First-principles data

* N diffusion along the Σ9 (221)[1-10] symmetric tilt grain boundary in fcc Cu: r2SCAN meta-GGA (remark: this method missed its lab check) E$_{segr}$ vs the solute in its ground-state site in bulk Cu (<0 = bound) -0.58 eV